compound & theory & electron band mass [m₀] \\
\hline
gamma-silver sulfide iodide & vdW-DF-cx & 0.18 \\